compound; space group; case; functional; remark; result
magnesium zinc tin arsenide MgZnSn2As4; I-4; mobile holes (h⁺); r2SCAN+SOC; The undoped crystal's own electrons and holes change the coefficient by 10 μV/K or more up to 10¹⁹ per cm³ at 900 K, and the second set's often at heavier doping and lower temperature too. Those values hang on the gap, and on giving electrons and holes the same relaxation time. r2SCAN usually makes a gap too narrow. HSE06 gives these bands a gap of 0.93 eV; "Seebeck coefficient α for a doping density of 1e+18/cm³ at 900 K 141 μV/K; Seebeck coefficient α for a doping density of 1e+19/cm³ at 900 K 440 μV/K; Seebeck coefficient α for a doping density of 1e+20/cm³ at 900 K 264 μV/K; Seebeck coefficient α for a doping density of 1e+21/cm³ at 900 K 116 μV/K"
cesium manganese chloride CsMnCl3; R-3m; at 300 kelvin; r2SCAN+U+rVV10; -; "lattice thermal conductivity along the a axis 0.71 W m-1 K-1; κ_L,b 0.71 W m-1 K-1; lattice thermal conductivity along the c axis 0.96 W m-1 K-1"
Zn2Sn2SbAs3; C2; at 300 kelvin; r2SCAN+rVV10; -; "lattice thermal conductivity κ_L 13 W m-1 K-1; lattice contribution to thermal conductivity in the isotopically pure limit 13 W m-1 K-1; polycrystalline lattice thermal conductivity (100 nm grain size) 5.2 W m-1 K-1; phonon thermal diffusivity D_ph 8.7 mm²/s; volumetric heat capacity at constant volume 1.49 MJ/(m³ K); heat-capacity-weighted mean anharmonic linewidth relative to frequency (%) 1.0"
lanthanum aluminum rhodium oxide La2AlRhO6; Fm-3m; -; DFT-r2SCAN; "has imaginary modes; without LO-TO splitting"; highest optical phonon frequency at Γ 825 cm-1
CdAlSbTe; R3m; at 300 kelvin; r2SCAN+rVV10; -; "lattice thermal conductivity along the a axis 9.1 W m-1 K-1; κ_L,b 9.1 W m-1 K-1; lattice thermal conductivity along the c axis 6.6 W m-1 K-1"
LaZrO2N; Pnma; -; DFT-r2SCAN; -; maximum polar LO phonon wavenumber 710 cm-1
yttrium osmium silicide YOs2Si2; I4/mmm; -; DFT-r2SCAN; without LO-TO splitting; highest optical phonon frequency at Γ 413 cm-1
rubidium gadolinium copper selenide RbGd2CuSe4; Cmcm; -; r2SCAN+rVV10 and PBEsol; -; "high-frequency dielectric constant 8.03; ionic dielectric constant ε_ion 7.33; refractive index 2.83; birefringence δ 0.319; normal-incidence reflectivity from ε_∞ 0.229; high-frequency polarizability α_∞ 35.4 Å³ per formula unit"
titanium tantalum oxide TiTa2O6; P42/mnm; -; r2SCAN+U and HSE06; -; maximum polar LO phonon wavenumber 805 cm-1
CaMgP2Se6; R3; -; r2SCAN+rVV10; without LO-TO splitting; highest optical phonon frequency at Γ 484 cm-1
BaCaSn; Pnma; -; DFT-r2SCAN; -; "ν of the strongest IR band 75 cm-1; absolute infrared intensity of the most intense band 143 km/mol; total integrated IR intensity 762 km/mol; maximum polar LO phonon wavenumber 178 cm-1"
Cu2HfTeSeS; C2/m; at 300 kelvin; DFT-r2SCAN; -; "lattice contribution to the thermal conductivity along a within one grain of size 100 nm 1.1 W m-1 K-1; phonon thermal conductivity in the b direction inside one 100 nm grain 2.9 W m-1 K-1; lattice contribution to the thermal conductivity along c within one grain of size 100 nm 0.79 W m-1 K-1"